Calculated properties

* interstitial O near the a-Al2O3/a-InGa3Zn2O8 interface, z = 0.2 Å into a-InGa3Zn2O8 (z = 0 at interface 1), nearest bonded atoms 1 O at q = +2, 2 Ga and 2 Zn at q = -2: r2SCAN (remark: one site in one model; the glass itself may hold the carrier; includes a wider rearrangement of the stack; the defect moves or rebonds away from this site; the same calculation in HSE06 missed its lab check) (+1/0) charge transition level above the VBM of amorphous InGa3Zn2O8 0.80 eV